We ran SevenNet-0 (machine-learned potential) on In2BiSbO4 [P2/m] and found that its mixing enthalpy with respect to R-3m InBiO2 and R-3m InSbO2 is 1.436 meV atom⁻¹.